rock-salt TaC (space group Fm-3m, #225), (110) surface plane, 15.7 Å film
functional: PBEsol
surface energy per unit area: 3.59 J/m2
lab value: TaC (phase not stated): mean surface energy = 1.29 J/m² (1373 K)

cubic Li2S
functional: BLYP
remark: doubtful: it includes the strain energy of another functional's geometry
formation energy from the elements: -1.49 eV per atom
lab value: formation enthalpy = -441.4 kJ/mol (298.15 K)

orthorhombic Ti3Ta2Si3 (space group Ama2, #40), neutral Si vacancy (V_Si) (site 3 of 3), 32-atom cell
functional: LDA
remark: doubtful: the average over energy may be far from the value at the Fermi level itself, and can even change the other way
average DOS within approximately ±0.4 eV of the Fermi level: 0.788 states/eV per atom

Zr3CN2 (space group P-3m1), (10-10) surface, 8.5 Å film
functional: PBE
nearest-neighbor distance averaged over all atoms: 2.156 Å
z_max − z_min of the slab's atomic positions: 7.161 Å
closest atom–atom distance: 2.039 Å

Se (space group P3121), I substituting for Se, 1 in 27
functional: r2SCAN+rVV10
remark: doubtful: it includes the strain energy of another functional's geometry
energy of substitution: 0.91 eV

rhombohedral HfZrCN (space group R3m, #160), Pb substituting for Hf (Pb_Hf), 1 in 7
functional: PBE
unit-cell parameter a: 3.312 Å
c-axis lattice parameter: 16.15 Å
average bond length at the dopant site (6 nearest neighbors): 2.509 Å
relative variation of the volume per atom: 3.058 %

rutile TiO2 (space group P42/mnm), (110) surface, 9.7 Å film
functional: r2SCAN
electron affinity χ: 5.95 eV
lab value: TiO2 (rutile, P42/mnm): electron affinity = 3.9 eV (approximate)

monoclinic SnPtS4 (space group C2/m, #12)
functional: vdW-DF
frequency of the lowest Γ-point optical mode (negative values denote imaginary frequencies): 94.96 cm⁻¹

HfTa4C5 (space group Immm), neutral Ta vacancy (site 2 of 2), 30-atom cell
functional: r2SCAN
average DOS within approximately ±0.4 eV of the Fermi level: 0.252 states/eV per atom

HfZrSe4 (space group C2/m), sheet, 4 layers
functional: PBE+D3(BJ)
electron affinity χ: 5.21 eV

Ba2AgSb (space group Fm-3m)
functional: r2SCAN
remark: doubtful: it includes the strain energy of another functional's geometry
formation energy from the elements: -0.86 eV per atom

NaCl, (110) film, about 8 Å thick, with Ag for the outermost Na
functional: PBE
electron affinity χ: 4.37 eV

SiO2, (001) film, about 8 Å thick
functional: PBEsol
electron affinity χ: 4.49 eV

cubic CaH2 (space group Fm-3m, #225), (110) surface plane, 5.7 Å film
functional: LDA
remark: doubtful: it includes the strain energy of another functional's geometry
surface energy per unit area: 0.74 J/m2

CdF2, neutral F vacancy in a sheet, 36-atom cell
functional: PBE
theoretical maximum gap around the Fermi energy: 3.350 eV
theoretical E_gap (HOMO-LUMO): 0.000 eV

Zn4Hg4S4Te3Se (space group P3m1)
functional: PBE
density ρ: 6.256 g/cm³
nearest-neighbor distance averaged over all atoms: 2.481 Å
unit-cell parameter a: 8.533 Å
c-axis lattice parameter: 6.961 Å
mean nearest-neighbour (NN) distance of selenium for a coordination number of 4: 2.568 Å
mean nearest-neighbour (NN) distance of tellurium for a coordination number of 4: 2.704 Å

SnGeBr2I2 (space group P2/m), Bi substituting for Sn, 1 in 4
functional: rVV10
unit-cell parameter a: 6.547 Å
cell length b: 4.290 Å
c-axis lattice parameter: 7.654 Å
average bond length at the dopant site (6 nearest neighbors): 3.193 Å
relative variation of the volume per atom: 0.573 %

orthorhombic WMoTe4 (space group Pmn21, #31)
functional: LDA
average DOS within approximately ±0.4 eV of the Fermi level: 0.339 states/eV per atom

monoclinic InSe (space group C2/m)
functional: PBE+D3(BJ)
atomic volume: 25.7 Å^3/atom

rhombohedral ZnGeSn2O6 (space group R3, #146)
functional: MACE-MPA-0 (machine-learned potential)
C44: 52.96 GPa
Poisson's ratio (Voigt–Reuss–Hill average): 0.346
polycrystalline longitudinal sound velocity: 5.634 km/s
speed of sound (shear waves, polycrystal): 2.734 km/s
θD^el: 393.5 K

alpha-SnSe (space group Pnma), sheet, 3 layers
functional: rev-vdW-DF2
remark: doubtful
cleavage energy Ecl: 0.47 J/m2

tetragonal ZrVSi (space group P4/nmm, #129)
functional: LDA
remark: doubtful: it includes the strain energy of another functional's geometry
formation energy from the elements: -0.78 eV per atom

beta-Ga2Se3, Si substituting for Ga (Si_Ga) (site 1 of 2), 25% Si
functional: PBE
unit-cell parameter a: 6.803 Å
cell length b: 11.89 Å
c-axis lattice parameter: 6.746 Å
average bond length at the dopant site (4 nearest neighbors): 2.380 Å
relative variation of the volume per atom: 2.361 %

epsilon-Ti2N (space group P42/mnm, #136), (001) surface plane, 6.0 Å film
functional: r2SCAN+rVV10
average DOS within approximately ±0.2 eV of the Fermi level: 0.973 states/eV per atom

tetragonal Ta8BC3 (space group P422, #89)
functional: TPSS
remark: doubtful: it includes the strain energy of another functional's geometry
formation energy from the elements: -0.31 eV per atom

trigonal Zn2SeS (space group P3m1, #156)
functional: PBE0+D3(BJ)-ATM
theoretical Eg^dir: 3.287 eV

tetragonal SrCaTi2O6 (space group I-42m, #121), (100) surface plane, 10.8 Å film
functional: MACE-MPA-0 (machine-learned potential)
surface energy per unit area: 0.84 J/m2

orthorhombic La4N2S3 (space group Pnnm, #58), (100) surface plane, 10.2 Å film
functional: PBE
ionization potential (IP): 4.29 eV

3R-MoSSe, sheet, 1 layer
functional: HSE06
remark: doubtful
electron affinity χ: 3.44 eV

Cu4Mn2SiGeS8 (space group Pm)
functional: MACE-MPA-0 (machine-learned potential)
atomic volume: 19.1 Å^3/atom

tetragonal AlScGaN3 (space group I4mm, #107), (110) surface plane, 6.5 Å film
functional: PBEsol
surface energy per unit area: 1.09 J/m2

hexagonal SiGe (space group P63/mmc, #194)
functional: AM05
theoretical Eg^dir: 0.652 eV